First-principles data

When orthorhombic Li2FeO3 in #36 ((100) biaxial strain, ε = +2%) is calculated with PBEsol0, the calculated smallest direct gap is 3.095 eV and the largest spin moment on one atom is 3.322 μB.
When tetragonal CuGe2Zn3O6 in #99 (at 1.5 GPa) is calculated with DFT-PBEsol (remark: doubtful), the density of states within about 0.4 eV of the Fermi level is 0.157 states/eV per atom.
When trigonal Zn4S2SeTe in #156 is calculated with DFT-PBEsol, the volume is 22.1 Å³/atom.
We ran revPBE on hexagonal CoCuIn2 in #187 and found that its density of states within about 0.2 eV of the Fermi level is 0.660 states/eV per atom, its spin polarisation near the Fermi level is -24.45 % and its largest spin moment on one atom is 0.913 μB.